Simulation summary

monoclinic iridium boride Ir2B3 (space group C2/m, No. 12) by r²SCAN (remark: metallic, and in good metals electrons carry most of the heat) -> Pugh's ratio B/G 3.47, compressional wave velocity 4.94 km/s, transverse sound velocity 2.26 km/s, vm 2.54 km/s, characteristic Debye temperature Θ 350 K, glass limit of κ_lat 1.1 W/m-K
triclinic B4 Ca1 F2 O6 (space group P-1, No. 2) by r²SCAN -> Pugh's ratio B/G 1.85, compressional wave velocity 6.08 km/s, transverse sound velocity 3.41 km/s, vm 3.79 km/s, characteristic Debye temperature Θ 497 K, glass limit of κ_lat 1.4 W/m-K